Calculated properties

Calculations on rubidium scandium chloride (Rb3ScCl6) (Fm-3m, #225) with r²SCAN+rVV10 yield a density of 2.59 g cm⁻³, an energy relative to competing phases of 77 meV atom⁻¹ and a cohesive energy per atom of 3.84 eV/atom.
With r2SCAN, we obtain for Sr2SiO4 (Pnma) a magnetic moment of 0.00 μB per atom.
Calculations on sodium lutetium sulfide (NaLuS2) (R-3m, #166) with PBE yield a density of 4.94 g cm⁻³, an energy relative to competing phases of -154 meV atom⁻¹ and a cohesive energy per atom of 4.67 eV/atom.
Calculations on cesium silver telluride (Cs3AgTe2) (R-3c, #167) with r²SCAN+rVV10 yield a density of 4.08 g cm⁻³, an energy relative to competing phases of 39 meV atom⁻¹ and a cohesive energy per atom of 2.73 eV/atom.